First-principles data

## one H2O molecule on free-standing monolayer h-BN with a triangular 16-atom hole (ten B and six N) whose 12 rim atoms are replaced by O, the relaxed defect's two sides differ, and one is called the upper
RPBE-D3(0) on r2SCAN+rVV10 geometries results
remark: r2SCAN+rVV10 missed its lab check on the few such cases measured; partly strain, at r2SCAN+rVV10's lattice constant
transition-state energy above the upper-side physisorption well for passing through the sheet: 0.059 eV
barrier height from the potential well within the aperture to the top of the permeation energy profile: 0.047 eV